Calculations on a C atom (in C9H24HfN3; bonded to 3 H and C; C-C 1.52 Å) of the adsorbed product of the step Hf(NEtMe)4 → Hf(NEtMe)3* + NEtMe* on unpassivated germanium (100) in the p(2×2) tilted-dimer structure (adsorbed at a surface density of 0.78 × 10¹⁴ per cm²) with r2SCAN ΔSCF on r2SCAN+rVV10 geometries (remark: not checked against measurements; the product may have lower forms) yield a core-level C 1s binding-energy shift (relative to C bonded to 3 H and C in gaseous Hf(NEtMe)4) of 0.37 eV, an initial-state part of the C 1s shift (relative to C bonded to 3 H and C in gaseous Hf(NEtMe)4) of 1.85 eV and a final-state (screening) part of the C 1s shift (relative to C bonded to 3 H and C in gaseous Hf(NEtMe)4) of -1.48 eV.
With ωB97X-D3(BJ), we obtain for gaseous TiCl3(OMe)⁺ (doublet, cation of: trichloro(methoxo)titanium) a highest Hirshfeld spin population on one Cl atom of 0.50 and a Hirshfeld spin population on the methoxo ligand of 0.00.
Calculations on a zirconium interstitial defect (Zr_i) in c-silicon (ground-state configuration in each charge state) with r2SCAN (remark: the spin is unsure) yield a transition level above valence band (+2/+1) of 0.03 eV, a pressure coefficient of the transition level's height above the valence band (+2/+1) of -13 meV/GPa and a pressure coefficient of the transition level's depth below the conduction band (+2/+1) of -5 meV/GPa. Measurements on Si (Fd-3m) find a defect level above the valence band of 0.32 eV (single crystal, for Zr, double donor, interstitial Zr, DLTS).
With r2SCAN, we obtain for an O atom (bonded to 4 In; 3.37 Å from the defect) at interstitial H (charge -1; as H on metal; nearest metals Zn at 1.7 Å, Zn at 1.8 Å, In at 2.2 Å, Zn at 3.3 Å and Zn at 3.3 Å) in amorphous In-Zn oxide (In:Zn = 1:1) (remark: such values missed their lab check; a learned potential made the glass; usually not the lowest form at this charge; includes a lasting rearrangement of the glass) a quadrupole coupling C_Q of ¹⁷O of 1.41 MHz and a field-gradient asymmetry η of 0.51.
Calculations on a Ga atom (bonded to 4 O; 3.36 Å from the defect) at an O vacancy holding one H (charge +1; as H on metal; the missing O was bonded to 1 Ga and 3 Zn; nearest metals Zn at 1.7 Å, Zn at 1.8 Å, Zn at 2.6 Å, Ga at 3.2 Å and Ga at 3.2 Å) in amorphous oxide of Ga and Zn in the atomic ratio 1:1 with r2SCAN (remark: such values missed their lab check; a learned potential made the glass; includes a lasting rearrangement of the glass; the sign means little, as η is near 1) yield a quadrupole coupling C_Q of ⁷¹Ga of -27.3 MHz and a field-gradient asymmetry η of 0.94.
Calculations on an indium–oxygen divacancy (V_In–V_O) in IGZO [P2/m] (ordered-cation model, In site coordinated by 6 O at 2.19 Å on average and O site by 3 In and 1 Zn at 2.12 Å on average, total magnetization 1 μB (q = +2) and 2 μB (q = +1), q = +2 in a metastable geometry) with DD-r2SCAN (remark: may be a broken-symmetry spin state; one charge is never the lowest (negative U); other motions may carry the capture; from an extrapolated curve; such barriers missed their lab check, and real ones can be far lower) yield a Marcus capture barrier (electron capture at charge +2) of 1.22 eV.
Calculations on the aqueous H2O2 + Hf(OH)3(OHfF(OH)2) reaction that gives HfF(OH)2(OOH) + Hf(OH)4 (solutes in molecular (undissociated) form, 1 M in pure water, implicit solvation only) with ωB97M-V/C-PCM//B3LYP-D4 (remark: checked against only a few measurements) yield a Gibbs energy of reaction at 25 °C of -2.4 kJ/mol.
With CCSD(T)//ωB97X-D3(BJ), we obtain for neutral loss of SiH3 on electron ionization of gas-phase Ti(SiH3)4 (giving rearranged Ti(SiH3)3⁺ + 2e⁻) (remark: not checked against measurements) a thermochemical threshold energy at 0 K of 7.58 eV.
With PBEsol on rescaled r2SCAN geometries, we obtain for a free-standing (001) nanofilm (thickness 0.64 nm) of titanium disilicide [Fddd] (3-atomic-layer slab, current in the [1-10] direction at 300 K, axes chosen so that a < b < c) (remark: not checked against measurements) a ballistic conductance per width of 4.18 G₀/nm, a ballistic conductance per cross-sectional area of 0.509 ×10¹⁵ S/m², a ratio to the bulk's ballistic conductance per area of 0.815 and a ratio to the bulk's conductivity (at the same constant relaxation time) of 0.350.
With LDA, we obtain for a single SnSe sheet adopting the SnS crystal structure (at +2% strain along the armchair axis with the other axis held, uniform polarization reversal at fixed lattice) (remark: not checked against measurements) a switching barrier of 3.08 meV per 4-atom cell.
With r2SCAN, we obtain for diffusion of interstitial hydrogen in titanium aluminum nitride (Ti2AlN) [P63/mmc] ((001) in-plane diffusion, highest-lying saddle configuration, hydrogen neighboured by 1 Al and 2 Ti) a Bader charge of H of -0.96 e and a Bader volume of H of 6.8 Å³.
With r2SCAN+rVV10//rev-vdW-DF2, we obtain for surface decomposition of SiI2CH3* to SiICH3* + I* on the Si termination of Mo3Si(110) (remark: the same calculation in rev-vdW-DF2 missed its lab check) an activation barrier from the adsorbed reactant of 0.20 eV.
Calculations on an oxygen interstitial (O_i) in hafnia [Pca21] (charge +1, spin 1/2, about C1 symmetry, nucleus: O with 3 Hf at 2.04 to 2.17 Å, 2.43 Å from the atom with the most spin) with HSE06 (remark: this charge is never the stable one; the electron may be partly the host's own) yield an isotropic ¹⁷O hyperfine coupling a of -5.59 MHz, an axial ¹⁷O hyperfine coupling b (A∥ = a + 2b) of -8.14 MHz, a quadrupole coupling eQVzz/h of ¹⁷O of 1.44 MHz, a field-gradient asymmetry η of 0.76, a net spin on the atom (in its Voronoi cell) of 0.045 electrons and a net s spin on the atom (in its PAW sphere) of 0.001 electrons.
Calculations on the reaction CH3NH2* → CH3NH* + H* on Mo/N-terminated β-Mo2N(001) with optB88-vdW//rev-vdW-DF2 (remark: not checked against measurements) yield a reaction energy (each species adsorbed separately) of -0.15 eV.
Calculations on [Ag(NH3)(H2O)3]+ in aqueous media (roughly tetrahedral, singlet) with B3LYP-D4/C-PCM with no outer waters yield a bond length from Ag to ammonia of 2.203 Å, a shortest bond length from Ag to water of 2.470 Å and a longest bond length from Ag to water of 2.553 Å.
With ωB97M-V//ωB97X-D3(BJ) (ωB97X-V for some structures), we obtain for the gas-phase reaction Ru(C6H6) + Si(OH)(NH2)3 → RuH(OSi(NH2)3)(C6H6) (second reactant: a molecular model of a silanol on nitride; surface modeled: silicon nitride) (remark: not checked against measurements; another of the model's groups binds in the highest saddle, which may lie too low) an activation enthalpy at 298 K (from separated reactants, singlet path) of -67.0 kJ/mol.
Calculations on the aqueous cleavage of the Si-N bond of SiF3-NHSiH3 (a cluster model of silicon nitride) by H3PO4 (3 further explicit waters, etchant at 1 mol/L, associative path) with ωB97M-V/C-PCM//B3LYP-D4 (remark: this method missed its lab check) yield a Gibbs energy of the third intermediate relative to the separated reactants (adduct, 25 °C) of -32.8 kJ/mol, a Gibbs energy of the fourth transition state relative to the separated reactants (Si-N breaks and 3 H transfers, 25 °C) of 11.2 kJ/mol and a Gibbs energy of the product complex relative to the separated reactants (25 °C) of -47.6 kJ/mol.
With HSE06 (partly with r2SCAN force constants) + T-matrix and Boltzmann transport, we obtain for Nb on C's site in 4H-SiC [P63mc] (4H polytype, quasi-cubic (k) C site, charge +1, Nb relaxed off the site, no free-carrier scattering, 1e20 defects/cm³) (remark: the same calculation in r2SCAN missed its lab check on dopants that give free carriers; the defect's scattering is probably a little low; from a small supercell, whose images affect the defect strongly) a lattice thermal conductivity at 300 K (perpendicular to c) of 144 W/(m K) and a lattice thermal conductivity at 300 K (along c) of 133 W/(m K).
With RPBE on rescaled rev-vdW-DF2 geometries, we obtain for Ag_Si in NiSi2(111) (Si-terminated, top-plane site) (remark: the same calculation in rev-vdW-DF2 missed its lab check on pure metals) a substitution energy (Ag taken from solid Ag, Si returned to solid Si) of 0.52 eV and a segregation energy (from the like site 4.6 Å deep, negative if this site is favored) of -0.13 eV.
Calculations on (101)-oriented anatase-phase TiO2 with HBr adsorbed on its previously bare surface at an areal density of 1.7 nm⁻² (1.16 nm² surface cell) with r2SCAN+rVV10 yield a number of broken back bonds in the cell of 0.0.
With r2SCAN+rVV10//rev-vdW-DF2, we obtain for titanium difluoride [Fm-3m] (remark: not checked against measurements; open d shells are described poorly without a U) a harmonic enthalpy of formation at 298 K (from solid Ti and F2 gas at 1 bar) of -3.261 eV/atom.
Calculations on interstitial B at the Σ5 (310)[001] symmetric tilt grain boundary in fluorite CoSi2 (solute coverage of one atom per 0.89 nm²) with PBEsol (remark: not checked against measurements; the fracture surfaces are metastable) yield a Rice-Wang change in the work of separation per solute atom (negative if embrittling) (solute at its most stable site on either fracture surface) of -0.04 eV.
Calculations on the reaction Rh(CH3C(O)CHC(CH2)O)(acac)2* → Rh(acac)2* + CH3C(O)CHC(CH2)O* on Rh(111) (acac: acetylacetonate) with optB88-vdW//rev-vdW-DF2 (remark: this method puts whole depositions too far uphill) yield a reaction energy (each species adsorbed separately) of -0.33 eV.
With r2SCAN, we obtain for the bound O–vacancy pair, with the vacancy on the W site, in tungsten carbide [P-6m2] (O environment: 5 W + 1 C, off-lattice host C) a Bader charge of O of -1.21 e and a Bader volume of O of 9.6 Å³.
Calculations on an O atom (bonded to 4 In at 2.16 to 2.26 Å) in amorphous InGaZnO_x (In/Ga/Zn molar ratio 4/1/1) (quenched, defect-free, sample ID 2) with r2SCAN (remark: such values missed their lab check; a learned potential made the glass) yield a quadrupole coupling C_Q of ¹⁷O of 1.88 MHz and a field-gradient asymmetry η of 0.71.
With RPBE-D3//r2SCAN+rVV10, we obtain for F2/freestanding 1L-MoS2 with V_S in the top S plane at a concentration of 1 per 16 sites of that plane (coverage 0.72 per nm², reacted: split into 2 × F (on Mo), 1 F-F bond opened) (remark: not checked against measurements) a reactive adsorption energy from the gas (negative if exothermic) of -4.10 eV.
With DD-r2SCAN, we obtain for Al on Si's site in Si2N2O [Cmc21] (in its lowest form at each charge) (remark: the supercell may bias an open shell's anisotropy; not checked against measurements) a lowest principal value of the elastic dipole (positive if it expands the crystal) (charge +1, Fermi level at the valence band top) of 2.3 eV, a middle principal value of the elastic dipole (positive if it expands the crystal) (charge +1, Fermi level at the valence band top) of 3.3 eV and a highest principal value of the elastic dipole (positive if it expands the crystal) (charge +1, Fermi level at the valence band top) of 7.4 eV.
Calculations on the gas-phase reaction [Ba(NMe2)2]2 → 2 Ba(NMe2)2 with ωB97M(2)//PBE0-D3(BJ) (remark: not checked against measurements) yield a dissociation enthalpy at 298 K of 226.6 kJ/mol.
With DD-PBE0 on HSE06 geometries, we obtain for a substitutional carbon impurity at the silicon site complexed with a substitutional phosphorus impurity at the silicon site (C_Si–P_Si) in β-silicon nitride (charge 0, spin 1/2, about C1 symmetry, nucleus: Si with 4 N at 1.72 to 1.74 Å, 2.52 Å from the atom with the most spin) (remark: the isotropic part lacks core polarization) an isotropic ²⁹Si hyperfine coupling a of -70.9 MHz and an axial ²⁹Si hyperfine coupling b (A∥ = a + 2b) of -3.85 MHz.
With ωB97X-D3(BJ), we obtain for the product complex of the gas-phase silylation Ir(CH2CHCH2)(CO)3 + Si2H6 → Ir(SiH3)(CO)3 + SiH3CH2CHCH2 (singlet) a Si-C distance (bond that the reaction forms) of 1.88 Å and a Si-C Mayer bond order (bond that the reaction forms) of 1.04.
Calculations on t-phase HfO2 (P42/nmc) with 3.12% Sr (cation-site basis) and 1.56% compensating O vacancies (O-site basis) (coherent with the (111) plane of the polar phase at +1% biaxial strain, in its own most stable orientation, one SQS supercell (Hf31SrO63)) with r2SCAN+rVV10 (remark: the tetragonal cell is distorted, and is tetragonal only on average) yield a volume per cation site of 33.52 Å³ and a mean in-plane stress (positive if tensile) of 1.0 GPa.
Calculations on the reaction Co(cyclo[CCHCHCHCH])* → Co* + cyclo[CCHCHCHCH]* on Co/Si-terminated CoSi(100) with optB88-vdW//rev-vdW-DF2 (remark: the same calculation in rev-vdW-DF2 missed its lab check; no saddle was found on the path) yield an energy of the proposed path's top above the adsorbed reactant of 1.92 eV.